## tetragonal CaFe$_{4}$Si$_{6}$ [I$\bar{4}$2m, tetragonal]
r2SCAN meta-GGA results
antiferromagnetic-to-paramagnetic transition temperature: 95 K
molecular-field ordering temperature: 201 K
Θ$_{CW}$: -353 K
spin-wave bandwidth: 371 meV
speed of the fastest magnons: 95 km s⁻¹
velocity of the slowest spin waves: 53 km s⁻¹